Formula	Space group	System	Functional	Computed widest gap near the Fermi level [eV]	Computed gap between filled and empty levels [eV]	experiment
AgTlGeF6	P312	-	HSE12	5.747	5.747	-
SrAl4O7	C2/c	barium at the strontium position, 1 of 4 replaced	PBEsol	3.750	3.750	SrAl4O7 (C2/c): optical gap = 5.11 eV (powder, doped with 15% Dy3+, combustion synthesis, UV absorption)